Q: What does r²SCAN give for HfV6Ga6 (Immm)?
A: The magnetic moment per atom is 0.06 μB/atom.

Q: What does r²SCAN give for Ni5As (C2/m)?
A: The magnetic moment per atom is 0.00 μB/atom.

Task: estimate the r²SCAN result for TiMo (Amm2).
Answer: magnetic moment per atom 0.00 μB/atom

Task: estimate the r2SCAN+rVV10 result for triclinic TlCu2RuCl8 (thallium copper ruthenium chloride) (P-1, no. 2).
Answer: magnetic moment per atom 0.00 μB/atom

Q: What does r²SCAN give for orthorhombic V11Cr intermetallic (Cmmm, no. 65)?
A: The magnetic moment per atom is 0.00 μB/atom.

Q: What does r2SCAN+U give for monoclinic TlIn2PuCl6 (thallium indium plutonium chloride) (P2_1/c, no. 14)?
A: The magnetic moment per atom is 0.50 μB/atom.

Task: estimate the r²SCAN result for Ba3Y2TcO9 (P-3m1).
Answer: magnetic moment per atom 0.07 μB/atom

Q: What does r2SCAN+rVV10 give for orthorhombic Cs3CuBr5 (cesium copper bromide) (Ibam, no. 72)?
A: The magnetic moment per atom is 0.11 μB/atom.

Task: estimate the r²SCAN result for tetragonal Ni9CuSi2 (nickel copper silicide) (P4/mmm, no. 123).
Answer: magnetic moment per atom 0.24 μB/atom

Task: estimate the r²SCAN result for monoclinic FeRh8Pt2 intermetallic (C2/m, no. 12).
Answer: magnetic moment per atom 0.00 μB/atom

Task: estimate the r²SCAN result for triclinic YCoSn2 intermetallic (P-1, no. 2).
Answer: magnetic moment per atom 0.00 μB/atom

Task: estimate the r2SCAN+U+rVV10 result for monoclinic FeAl2I8 (iron aluminum iodide) (C2/m, no. 12).
Answer: magnetic moment per atom 0.00 μB/atom